DFT results

With DFT-LDA, we obtain for Ag3Ni3Sn2 (P-4m2) a volume of 14.8 Å³/atom.
With AM05, we obtain for ordered Sn0.5Ge0.5O2 (Cmmm, No. 65) (uniaxial strain ∥ [100]: +1.5%, transverse dimensions constant) an energy relative to the unstrained cell of 2.962 meV/atom and a uniaxial stress, positive in tension of 5.584 GPa.
With DFT (PBEsol), we obtain for TiSiO4 (Cmmm) a bulk modulus of 256 GPa.
Calculations on InBP2 (P-4m2, No. 115) with r2SCAN meta-GGA yield a volume of 17.8 Å³/atom.